Computed values

formula; symmetry; functional; result
rhombohedral Sr2RhAl2; R-3m, No. 166; r2SCAN; "zz component of the Al electric-field-gradient tensor in its principal axis system 3.93 ×10²¹ V/m²; aluminum electric field gradient (EFG) asymmetry parameter 0.00; size of the Al NMR quadrupolar coupling CQ 13.9 MHz; highest pure quadrupole resonance frequency of aluminum 4.18 MHz"
cubic ZrPtZn2; F-43m, No. 216; r2SCAN; "real permittivity ε′ at 633 nm -2.0; imaginary permittivity ε″ at 633 nm 20"
Li2RuO3; C2/m; r2SCAN; "zz component of the Ru electric-field-gradient tensor in its principal axis system -10.5 ×10²¹ V/m²; ruthenium electric field gradient (EFG) asymmetry parameter 0.63; size of the Ru NMR quadrupolar coupling CQ 116 MHz; highest pure quadrupole resonance frequency of ruthenium 32.8 MHz"
triclinic (O2)Sb(Cl2)F6; P-1, No. 2; r2SCAN+rVV10 shifted to the HSE06 gap; "refractive index (589 nm, 43° from c) 1.48; n(589 nm) at 36° from the a axis 1.88; index of refraction at 589 nm along a principal axis tilted 45° from b 2.19"